DFT results

gas-phase dissociative ionization e⁻ + Ir(allyl)(CO) → Ir(allyl) + CO⁺ + 2 e⁻
functional: ωB97M-V//ωB97X-D3(BJ)
remark: not checked against measurements
minimum energy thermochemically required for the reaction at 0 K: 16.66 eV

the gas-phase dissociative ionization e⁻ + ZnEt(OEt) → Zn(OEt)⁺ + C2H5 + 2 e⁻
functional: ωB97M-V//ωB97X-D3(BJ)
remark: not checked against measurements
minimum energy thermochemically required for the reaction at 0 K: 11.13 eV

gas-phase ion-pair formation e⁻ + Mo(iPrCp)H → Mo(iPrCp)⁺ (rearranged) + H⁻ + e⁻
functional: r2SCAN-D4//ωB97X-D3(BJ)
remark: not checked against measurements; a ground state's spin is unsure
minimum energy thermochemically required for the reaction at 0 K: 7.98 eV

gas-phase ion-pair formation e⁻ + MoO(OEt) → Mo(OEt)⁺ + O⁻ + e⁻
functional: r2SCAN-D4//ωB97X-D3(BJ)
remark: not checked against measurements
minimum energy thermochemically required for the reaction at 0 K: 12.35 eV

electron-impact dissociative attachment of BH(OH2) gas forming B(OH2) and H⁻
functional: B2GP-PLYP-D3(BJ)//ωB97X-D3(BJ)
remark: not checked against measurements; a structure keeps a stray imaginary mode; the neutral has a lower form
minimum energy thermochemically required for the reaction at 0 K: 3.02 eV

the gas-phase dissociative ionization e⁻ + SnCl3(OPh) → SnCl3⁺ + OPh + 2 e⁻
functional: ωB97M-V//ωB97X-D3(BJ)
remark: not checked against measurements
minimum energy thermochemically required for the reaction at 0 K: 10.99 eV

gas-phase dissociative electron attachment e⁻ + Hf(NH2)(NMe2)3 → Hf(NMe2)3⁻ + NH2
functional: ωB97M-V//ωB97X-D3(BJ)
remark: not checked against measurements
minimum energy thermochemically required for the reaction at 0 K: 4.57 eV

Cl⁺ fragment ion production via e⁻ + SnCl(OH)2 → Sn(OH)2 + Cl⁺ + 2e⁻ in the gas phase
functional: CCSD(T)//ωB97X-D3(BJ)
remark: not checked against measurements
minimum energy thermochemically required for the reaction at 0 K: 14.64 eV

the gas-phase dissociative ionization e⁻ + Ru(allyl)I(CO) → Ru(allyl)I + CO⁺ + 2 e⁻
functional: B2GP-PLYP-D3(BJ)//ωB97X-D3(BJ)
remark: not checked against measurements
minimum energy thermochemically required for the reaction at 0 K: 16.45 eV

CoOCl⁻ formation by electron attachment to gas-phase CoOCl2 with loss of a neutral chlorine atom
functional: r2SCAN-D4//ωB97X-D3(BJ)
remark: not checked against measurements
minimum energy thermochemically required for the reaction at 0 K: -0.19 eV

gas-phase ion-pair formation e⁻ + AlCl2(NHtBu) → AlCl(NHtBu)⁺ (rearranged) + Cl⁻ + e⁻
functional: PBE0-D3(BJ)//ωB97X-D3(BJ)
remark: not checked against measurements
minimum energy thermochemically required for the reaction at 0 K: 7.99 eV

dissociative ionization of gaseous WF(OH) by electron impact to give WF + OH⁺ + 2 e⁻
functional: r2SCAN-D4//ωB97X-D3(BJ)
remark: not checked against measurements; a ground state's spin is unsure
minimum energy thermochemically required for the reaction at 0 K: 17.95 eV